{"formula": "BaNb4O11", "sg": "P6322", "xc": "r2SCAN", "lattice mismatch strain on 4H-SiC(0001) (best symmetry-preserving match) [%]": 2.8, "minimal coincident interface area (MCIA) with 4H-SiC(0001) at 2% tolerance [Å²]": 107, "lattice mismatch strain on 4H-SiC(0001) (best simple match that preserves symmetry) [%]": 2.8, "lattice mismatch strain on 4H-SiC(0001) (best simple match) [%]": 2.8}
{"formula": "TiTa2GeCN", "sg": "P6_3mc, hexagonal", "xc": "r2SCAN", "lattice mismatch strain on 4H-SiC(0001) (best symmetry-preserving match) [%]": 0.9, "minimal coincident interface area (MCIA) with 4H-SiC(0001) at 2% tolerance [Å²]": 8, "lattice mismatch strain on 4H-SiC(0001) (best simple match that preserves symmetry) [%]": 0.9, "lattice mismatch strain on 4H-SiC(0001) (best simple match) [%]": 0.9}
{"formula": "SiO2", "sg": "R-3m", "xc": "r2SCAN", "lattice mismatch strain on 4H-SiC(0001) (best symmetry-preserving match) [%]": 1.2, "minimal coincident interface area (MCIA) with 4H-SiC(0001) at 2% tolerance [Å²]": 25, "lattice mismatch strain on 4H-SiC(0001) (best simple match that preserves symmetry) [%]": 1.2, "lattice mismatch strain on 4H-SiC(0001) (best simple match) [%]": 1.2}